At the LDA (VWN) level, intermetallic Sc$_3$ZrCu$_2$ (P4/mmm) (-1.2% biaxial strain in the (001) plane) shows a calculated bandgap of 0.00 eV.

At the DFT-HSE06 level, TaTi$_3$Si$_4$ (tantalum titanium silicide) (Pm) shows a calculated bandgap of 0.00 eV.